First-principles data

Cu3Al7O12 in P-31m / r2SCAN (remark: or more) / highest hole effective mass in any crystal direction 50 m_0
MgCdTe2 in Pna21 / r²SCAN+rVV10 / highest hole effective mass in any crystal direction 1.40 m_0 / energy separation to the next band at the valence band maximum 0.00 eV / minimum splitting between the top two valence bands near the VBM 0.00 eV / absolute VBM offset between spin channels 0.00 eV
scheelite-type YAsO4 in I41/a / r2SCAN / highest hole effective mass in any crystal direction 8.20 m_0 / energy separation to the next band at the valence band maximum 0.00 eV / minimum splitting between the top two valence bands near the VBM 0.00 eV / absolute VBM offset between spin channels 0.00 eV
Mg27Cd8SnTe36 in P-4m2, no. 115 / r2SCAN (remark: or more) / highest hole effective mass in any crystal direction 50 m_0
Ag2BeSiSe2S2 in Pc, no. 7 / r²SCAN+rVV10 / highest hole effective mass in any crystal direction 1.89 m_0 / energy separation to the next band at the valence band maximum 0.32 eV / minimum splitting between the top two valence bands near the VBM 0.00 eV / absolute VBM offset between spin channels 0.00 eV
AgAlO2 in P63/mmc / r2SCAN / highest hole effective mass in any crystal direction 2.61 m_0 / energy separation to the next band at the valence band maximum 0.31 eV / minimum splitting between the top two valence bands near the VBM 0.00 eV / absolute VBM offset between spin channels 0.00 eV
Na3TlF6 in P21/c, no. 14 / r²SCAN+rVV10 (remark: or more) / highest hole effective mass in any crystal direction 50 m_0
scheelite ZrGeO4 / r2SCAN / highest hole effective mass in any crystal direction 24.91 m_0 / energy separation to the next band at the valence band maximum 0.00 eV / minimum splitting between the top two valence bands near the VBM 0.00 eV / absolute VBM offset between spin channels 0.00 eV
Mg3Ga4O9 in C2/m, no. 12 / a calculation of effective masses (r²SCAN on HSE06's structure, without spin-orbit coupling) (remark: or more) / highest hole effective mass in any crystal direction 50 m_0
Ga3Al2O6(AsO4) in R-3, no. 148 / r²SCAN+rVV10 (remark: or more) / highest hole effective mass in any crystal direction 50 m_0
GaSnF7 in P21 / r²SCAN+rVV10 (remark: or more) / highest hole effective mass in any crystal direction 50 m_0
BaPr2Lu2O7 in P21, no. 4 / r2SCAN / highest hole effective mass in any crystal direction 22.23 m_0 / energy separation to the next band at the valence band maximum 0.07 eV / minimum splitting between the top two valence bands near the VBM 0.02 eV / absolute VBM offset between spin channels 0.00 eV